DFT results

YBiC3N6 in Cm, monoclinic by BLYP -> volume 14.3 Å³/atom
POF in P21, monoclinic, +3.6% uniaxial strain along [001] by PET-MAD-S 1.6+D3(BJ) (machine-learned potential) -> volume 15.4 Å³/atom
Ti5S4Se6 in Cm, monoclinic, Cm order with 47% unlike pairs by rev-vdW-DF2 -> volume 20.4 Å³/atom
LaTlSe2 in R-3m, rhombohedral by LDA -> volume 29.7 Å³/atom